| compound | space group | case | method | remark | result |
|---|---|---|---|---|---|
| FrKBr$_2$ | R$\bar{3}$m | lattice parameters set to FrKCl$_2$ values | r2SCAN meta-GGA | without LO-TO splitting | highest Γ-point phonon frequency 144 1/cm |
| Ag2 Cu1 Ta1 Te4 | P4̄2m, No. 111 | - | SevenNet-l3i5 (machine-learned potential) | - | minimum optical phonon frequency ω$_{min}$ at the Γ point (imaginary modes negative) 26.48 1/cm |
| Ni$_2$In$_3$ | P$\bar{3}$m1 | (11$\bar{2}$0) biaxial strain, ε = +1% | DFT (PBEsol) | without LO-TO splitting | highest Γ-point phonon frequency 203 1/cm |
| Ga$_2$Se$_2$Te | I4$_1$md | under biaxial strain of +4.5% in the (100) plane, other dimensions fixed | DFT-LDA | - | energy difference ΔE with respect to the unstrained lattice 20.43 meV per atom; avg. in-plane stress (+ = tension) 2.439 GPa |
| Mg$_2$Zn$_3$CdSe$_4$Te$_2$ | Cm | - | SCAN+rVV10 | doubtful: it includes the strain energy of another functional's geometry | formation energy -0.77 eV atom⁻¹ |
| Al$_2$TeS | C2/m | - | r²SCAN+D3(BJ) | - | hole effective mass (harmonic mean over directions) 0.569 mₑ; maximum zone-centre vibrational frequency of the computational cell 465.0 1/cm; AlTe–AlS mixing energy (P$\bar{3}$m1 endmembers as reference) 39.88 meV per atom |
| zinc-blende ZnTe | - | +3% shear, axes [110] and [001] | r2SCAN meta-GGA | - | mean nearest-neighbour distance 2.635 angstrom; minimum first-shell distance around Zn 2.635 angstrom; longest Zn bond length in the first coordination shell 2.661 angstrom |
| Mg2AgInS4 | I-42m | - | r2SCAN meta-GGA | - | static dielectric constant ε$_0$ 7.5 |
| TiMoSi | P$\bar{6}$2m | - | PET-OMat-S (machine-learned potential) | - | bulk modulus B$_0$ 184 GPa |
| CaPdAgGa | R3m | - | r2SCAN meta-GGA | - | basal-plane ρ$_e$-ph at room temperature 13.63 uOhm cm; phonon-limited electrical resistivity ρ$_c$ at room temperature 49.12 uOhm cm; electron-phonon coupling constant λ 0.634; electron mean free path at room temperature 6.062 nm |
| RbBiSeTe | R3m | - | HSE06 hybrid DFT | - | electron effective mass 0.17 mₑ |
| SrAlSi$_2$ | P$\bar{3}$m1 | - | DFT-LDA | doubtful | DOS within ~0.2 eV of E$_F$ 0.210 states/eV per atom |
| La$_2$InCuSi$_2$ | P$\bar{6}$m2 | - | DFT (PBEsol) | - | formation energy -0.56 eV atom⁻¹ |
| Cs$_2$RbTlCl$_4$ | I4/mmm | uniaxial strain ∥ [001]: +1% | r²SCAN+D3(BJ)-ATM | - | volume per atom 38.6 Å³ per atom |
| TiMnCoSn | F$\bar{4}$3m | (001) biaxial strain, ε = +3% | HISS | - | volume per atom 13.9 Å³ per atom |
| Sc$_2$InN$_3$ | Immm | uniaxial strain ∥ [100]: +2% | DFT (PBEsol) | - | volume per atom 11.7 Å³ per atom |
| VPt | Pm$\bar{3}$m | lattice parameters set to VRu values | WC | - | net magnetic moment μ 0.72 Bohr magnetons per atom |
| LaSc$_3$N$_4$ | P4/mmm | - | BLYP | doubtful: it includes the strain energy of another functional's geometry | formation energy -1.80 eV atom⁻¹ |
| SrCdS$_2$O$_8$ | P$\bar{3}$m1 | - | r²SCAN+rVV10 | - | calculated energy band gap 4.87 eV |
| TiTa$_7$ | P4/mmm | - | SevenNet-l3i5 (machine-learned potential) | - | volume per atom 18.1 Å³ per atom |
| InGa2N2As | P3m1 | at 10 GPa | vdW-DF-cx | - | DOS within ~0.2 eV of E$_F$ 0.095 states/eV per atom |
| Co$_2$NiIn$_3$ | C2/m | - | PET-OMat-S (machine-learned potential) | without LO-TO splitting | highest Γ-point phonon frequency 212 1/cm |
| Ta$_3$Mo$_3$Pt$_2$ | R32 | - | DFT-LDA | - | formation energy -0.33 eV atom⁻¹ |
| In2GaAlP3Sb | Cm | +2% biaxial strain in the (001) plane, other dimensions held | PET-OMAD-S (machine-learned potential) | without LO-TO splitting | highest Γ-point phonon frequency 358 1/cm |
| B$_3$AlNSb$_3$ | R3m | - | rSCAN | doubtful: it includes the strain energy of another functional's geometry | formation energy 0.64 eV atom⁻¹ |
| TaTi2Mo3 | P4/mmm | - | DFT (PBEsol) | - | volume per atom 15.7 Å³ per atom |
| AuBiOTe | Cmme | at 4.5 GPa | vdW-DF3-opt1 | - | volume per atom 20.5 Å³ per atom |
| LaIrZn | P$\bar{6}$m2 | - | SOGGA | - | minimum optical phonon frequency ω$_{min}$ at the Γ point (imaginary modes negative) 72.96 1/cm |
| InYAuAg | F-43m | - | mBEEF | - | DOS within ~0.2 eV of E$_F$ 0.349 states/eV per atom |
| SrHSI | P6$_3$mc | - | DFT (PBEsol) | doubtful | hole effective mass (harmonic mean over directions) 1.671 mₑ |
| Pd$_3$Mg$_2$In | P$\bar{3}$m1 | - | DFT (PBEsol) | - | density 8.300 g/cc; mean nearest-neighbour distance 2.725 angstrom; a-axis lattice constant 4.504 angstrom; lattice parameter c 5.497 angstrom; mean bond length at the In site for 8-fold coordination 2.761 angstrom; mean bond length at the Mg site for 8-fold coordination 2.752 angstrom |
| Al4N2PAs | P3m1 | on the lattice of Ga4N2PAs | DFT (PBEsol) | - | minimum optical phonon frequency ω$_{min}$ at the Γ point (imaginary modes negative) 64.40 1/cm |